Calculated properties

HfPtSi(010) surface [Pnma, No. 62], film 5.9 angstroms in thickness | PET-OMat-S (machine-learned potential) | specific surface energy: 2.1 J m⁻²
Sb2Se2Te, sheet | optB86b-vdW | IP: 5.7 eV
GaAlSbAs [Cm] | DFT (PBE) | formation energy: -0.3 eV/atom
Cu3Ag [P4/mmm, No. 123], biaxially strained by -2% in the (001) plane | PBEsol+D3(BJ) | density of states within about 0.4 eV of the Fermi energy: 0.286 states/eV per atom
baddeleyite (ZrO2), (001) surface plane, film 7.8 angstroms in thickness | MACE-MPA-0 (machine-learned potential) | specific surface energy: 1.0 J m⁻² [experiment: ZrO2 (monoclinic, P21/c): mean surface energy = 2.9 J/m² (surface enthalpy, hydrated surface, averaged over facets, calorimetry on nanoparticles)]
InBP2 [R3m], Zn substituting for In, 14.3% Zn | DFT (PBE) | unit cell dimension a: 3.624 angstrom | cell length c: 18.91 angstrom | average distance from the dopant site to its 4 nearest neighbors: 2.321 angstrom | volumetric strain based on volume per atom: -3.256 %
CdMnTe2 [R3m, No. 160] | DFT (PBE) (remark: not the ground state) | magnetic moment per atom: 1.2 μ_B/atom
NbC [P6_3/mmc, No. 194] | DFT (PBEsol) (remark: doubtful: it includes the strain energy of another functional's geometry) | formation energy: -0.4 eV/atom [experiment: NbC (Fm-3m): formation enthalpy = -138 kJ/mol (298 K)]
HfZr2N3 [Pmmn], (010) surface, 9.2 Å film | MACE-MPA-0 (machine-learned potential) | specific surface energy: 1.4 J m⁻²
Sn3S2Se4 [C2/m, No. 12], sheet, 1L | r2SCAN+D3(BJ) | avg. NN distance rNN: 2.641 angstrom | out-of-plane distance between the outermost atoms: 3.207 angstrom | unit cell dimension a: 3.769 angstrom | unit-cell parameter b: 19.54 angstrom
TiNb3Ru6Al2 [P-3m1] | PET-OMat-S (machine-learned potential) | second-order elastic constant C44: 102.6 GPa | Poisson's ratio (Voigt–Reuss–Hill average): 0.297 | aggregate compressional wave velocity VP: 6.231 km s⁻¹ | polycrystalline shear wave velocity: 3.347 km s⁻¹ | Debye temperature from elastic constants: 450.6 K
Janus PtSSe, sheet, 2-layer | r2SCAN+rVV10 | computed Eg: 0.5 eV